orthorhombic Al6P5As (space group No. 21) (+0.8% axial strain in the [010] direction) was studied in PBEsol+D3(BJ), where its theoretical band gap equals 1.33 eV.

Within HSE, hexagonal AgV4GaC2 (space group No. 187) is found to have a near-Fermi-level density of states (DOS, window half-width ≈ 0.2 eV) of 0.373 states/eV per atom.

Within r²SCAN, monoclinic GaAlSe3 (space group No. 9) is found to have a ΔHf of -0.85 eV per atom.

Within GGA-PBEsol, trigonal Zn2GaAl2 (space group No. 164) is found to have a bulk resistivity × MFP, c direction of 6.143 10⁻¹⁶ Ω m².

Within r²SCAN, tetragonal MgCdSe2 (space group No. 115) (biaxially strained by -1.2% in the (001) plane) is found to have a strain energy per atom of 1.213 meV/atom and an average of the two in-plane principal stresses (tension taken as positive) of -0.554 GPa.

AgAuSn (space group R-3m) was studied in PET-OMAD-S (machine-learned potential), where its VRH shear modulus G equals 13.52 GPa, its polycrystalline Young's modulus (Hill) equals 38.19 GPa, its c11 equals 96.36 GPa, its c12 equals 73.28 GPa, its c13 equals 53.18 GPa and its c33 equals 102.0 GPa.

Within r²SCAN, Sc3PtGa5 (space group P-62m) is found to have a ΔHf of -0.88 eV per atom.

Within GGA-PBEsol, monoclinic Ti2NbMo5 (space group No. 12) is found to have a near-Fermi-level density of states (DOS, window half-width ≈ 0.2 eV) of 0.961 states/eV per atom, a VRH shear modulus G of 70.75 GPa, a polycrystalline Young's modulus (Hill) of 191.8 GPa, a Poisson's ratio (Hill) of 0.356, an aggregate compressional wave velocity VP of 5.952 km/s and a shear sound speed (polycrystalline) of 2.816 km/s.

Within PET-OMAD-S (machine-learned potential), rhombohedral In3Ga2AsSb4 (space group No. 160) (-1.5% axial strain in the [0001] direction) is found to have a strain energy per atom of 1.584 meV/atom and a uniaxial normal stress (compression negative) of -1.112 GPa.

PtSe (space group R3m) (+1% biaxial strain in the (0001) plane) was studied in r²SCAN, where its near-Fermi-level density of states (DOS, window half-width ≈ 0.2 eV) equals 0.450 states/eV per atom, its strain energy per atom equals 2.273 meV/atom and its average of the two in-plane principal stresses (tension taken as positive) equals 1.830 GPa.

Rb4AlGa3Si2Ge2 (space group Imm2) was studied in HSE (remark: doubtful: the k-mesh, or the interpolation on it, may be too coarse), where its theoretical smallest direct gap equals 0.578 eV.

InScAl2Sb4 (space group I-4) was studied in r²SCAN, where its electron band mass equals 0.37 m_0.

Within GGA-PBEsol, cubic ZrAuGa (space group No. 216) is found to have a theoretical band gap of 0.62 eV.

cubic ScCdPt4 (space group No. 216) was studied in r²SCAN, where its minimum optical phonon frequency ω_min at the Γ point (imaginary modes negative) equals -40.55 cm^-1.

hexagonal In2GaAlO6 (space group No. 187) was studied in r²SCAN (remark: doubtful: two programs disagree under PBEsol), where its lattice thermal conductivity in the c direction at 300 K equals 20.05 W/m-K.

monoclinic CdPb3SSeTe2 (space group No. 8) was studied in DFT-LDA (remark: without LO-TO splitting), where its highest phonon wavenumber at q = 0 (without LO–TO splitting) equals 218 cm^-1.